One impact of a neutral 6.8 eV Xe atom on bare Pt(111) (incident at 45° from the normal, on a line that passes 0.89 Å from Pt at the top and 1.11 Å from Pt at the top, slab at 0 K) was studied in r2SCAN molecular dynamics (remark: one trajectory, not a mean), where its kinetic energy of the atoms that stay (at the run's end, after 376 fs) equals 1.53 eV, its gain in potential energy (at the run's end, after 376 fs) equals 1.23 eV and its energy carried off by the damping that stands for the surrounding solid (at the run's end, after 376 fs) equals 0.66 eV.

Within r2SCAN molecular dynamics, one impact of a neutral 15 eV He atom on uncovered W(100) substrate (incident along the normal, on a line that passes 1.18 Å from W at the top and 1.79 Å from W at the top, slab at 0 K) (remark: one trajectory, not a mean) is found to have a kinetic energy of the atoms that stay (at the run's end, after 114 fs) of 0.59 eV, a gain in potential energy (at the run's end, after 114 fs) of 0.68 eV and an energy carried off by the damping that stands for the surrounding solid (at the run's end, after 114 fs) of 0.05 eV.